First-principles data

Crystal  Symmetry  System  Method  Remark  Result
Ta2O5  Pmmn  Al substitutional on Ta (Al_Ta), x_Al = 12.5%  PBEsol  doubtful: the moment doesn't fit the electron count, so bands are partly filled on this k-mesh  net spin moment of the cell 1.628 μB; largest spin moment on one atom 0.810 μB
cinnabar-type CdTe  P3121  Ni substituting for Cd, 1 in 12  r²SCAN  -  net spin moment of the cell 2 μB; largest spin moment on one atom 1.339 μB
elpasolite Cs2KCuF6  -  O substitutional on F (O_F), 1 in every 24 substituted  PBE0-1/3  -  net spin moment of the cell 9 μB; largest spin moment on one atom 1.371 μB
BPSe4  I-4  neutral interstitial P (P_i), simulation box of 30 atoms  mBJ  doubtful  net spin moment of the cell 1 μB; largest spin moment on one atom 0.226 μB
Ga2Al4AsSb5  P3m1  Pb substitutional on Al (Pb_Al) (site 2 of 4), 1 in every 16 substituted  PBEsol  doubtful: the moment doesn't fit the electron count, so bands are partly filled on this k-mesh  net spin moment of the cell 0.555 μB; largest spin moment on one atom 0.056 μB
InGaO3 II  -  Co substitutional on Ga (Co_Ga), 1 in every 8 substituted  BEEF-vdW  doubtful: the run may have ended in a false, metastable or unconverged electronic or spin state  net spin moment of the cell 2.003 μB; largest spin moment on one atom 1.682 μB
MoVSe3Te  P3m1  Fe substitutional on vanadium (Fe_V), 1 in every 4 substituted  HSE06  doubtful  net spin moment of the cell 0.903 μB; largest spin moment on one atom 2.828 μB
cation-ordered orthorhombic ZnTiN2  -  In substitutional on Ti (In_Ti), 1 in every 8 substituted  PBEsol  doubtful: the moment doesn't fit the electron count, so bands are partly filled on this k-mesh  net spin moment of the cell 0.677 μB; largest spin moment on one atom 0.065 μB
SrNi4O8  R-3m  S substitutional on O (S_O) (site 2 of 2), 1 in every 16 substituted  HSE06  doubtful: the cells may differ in a second way, such as a distortion that only some of them made, so their differences needn't come from the stated change  net spin moment of the cell 4 μB; largest spin moment on one atom 1.719 μB
MgZn3O4  Cc  Cu substitutional on Zn (Cu_Zn) (site 3 of 3), 1 in every 12 substituted  PBEsol  -  net spin moment of the cell 1 μB; largest spin moment on one atom 0.571 μB
Zn3Mo2O9  P21/m  vanadium substitutional on Mo (site 1 of 2), 1 in every 4 substituted  r²SCAN  -  net spin moment of the cell 1 μB; largest spin moment on one atom 0.183 μB
wurtzite-stannite Cu2ZnSiSe4  -  Mn substitutional on Si (Mn_Si), 1 in every 4 substituted  r2SCAN+rVV10  -  net spin moment of the cell 3.074 μB; largest spin moment on one atom 4.037 μB
Mn2CoAl  F-43m  Ga substitutional on Mn (Ga_Mn) (next to 4 Co and 4 Mn), 1 in every 16 substituted  PBEsol  doubtful  net spin moment of the cell 12 μB; largest spin moment on one atom 2.409 μB
InAl4P5  I-4  O substitutional on P (O_P) (next to 4 Al), 1 in every 15 substituted  PBEsol  doubtful: the moment doesn't fit the electron count, so bands are partly filled on this k-mesh  net spin moment of the cell 0.644 μB; largest spin moment on one atom 0.018 μB
MgV2O2F8  -  neutral F vacancy (site 2 of 3) in a sheet, 26-atom cell  r²SCAN  -  net spin moment of the cell 1 μB; largest spin moment on one atom 0.411 μB
Ga4Al2BP7  R3m  Ge substitutional on Al (Ge_Al) (site 2 of 2), 1 in every 6 substituted  HSE06  doubtful  net spin moment of the cell 1 μB